DFT results

Crystal; Symmetry; System; measured; Method; Remark; Result
manganese nickel nitride (Mn3NiN); Pm-3m; +1.5% uniaxial strain along [001]; -; DFT (PBE); -; calculated energy gap 0.00 eV
NiIr4Si10; I4/m; -; -; DFT (PBEsol); -; density of states within about 0.4 eV of the Fermi energy 0.294 states/eV per atom
ordered CdS0.75Se0.25; P3m1; -1% biaxial strain in the (0001) plane; -; DFT (PBE); -; lowest Γ-point phonon frequency excluding acoustic modes (imaginary reported as negative) 31.48 1/cm
chalcopyrite silver gallium selenide; -; -; band gap 1.8 eV; DFT (r2SCAN); -; calculated minimum direct energy gap 0.807 eV
cubic perovskite barium titanate; -; -; band gap 3.41 eV (thermal gap from high-temperature equilibrium conductivity (above 600 C), conductivity minimum vs PO2); PW91; -; calculated minimum direct energy gap 1.897 eV
NbSSe; P-3m1; P-3m1 order with 15% unlike pairs; -; DFT (r2SCAN); doubtful; density of states within about 0.4 eV of the Fermi energy 0.682 states/eV per atom
Mg3Si; P6_3/m; -; -; DFT (PBE); doubtful: it includes the strain energy of another functional's geometry; formation energy from the elements 0.13 eV atom⁻¹
dhcp copper; -; +1.5% uniaxial strain along [11-20]; -; EAM (force field); without LO-TO splitting; top zone-centre optical mode 259 1/cm
RuCoPdNi; Pmmm; -1.5% biaxial strain in the (001) plane; -; DFT (PBE); -; volume per atom 12.8 Å^3/atom
Cu2ThH2; P6/mmm; -; -; DFT (r2SCAN); -; "a 4.238 Å; length of lattice vector c 3.945 Å; density ρ 9.773 g/cm³; mean distance to the closest neighbouring atom 2.067 Å"
ordered HfGe0.5Si0.5Se; P-4m2; -; -; DFT (PBEsol); -; lowest Γ-point phonon frequency excluding acoustic modes (imaginary reported as negative) 92.45 1/cm
BaSrTi2O6; P4/mmm; -1% biaxial strain in the (110) plane; -; rigid-ion Morse (force field); -; "strain energy 2.791 meV atom⁻¹; avg. in-plane stress (+ = tension) -3.635 GPa"